DFT results

DFT (PBEsol) gives rhombohedral Sc4Zn3Al in R-3m, No. 166 a density of states within about 0.4 eV of the Fermi level of 0.754 states/eV per atom.
DFT (PBEsol) predicts that the (100) surface of In2AlN3 in I-4m2 (10.1 Å film) has an ionization energy of 5.37 eV.